DFT-LDA predicts that GaAlAs2 [P3m1] has a formation energy of -0.40 eV per atom.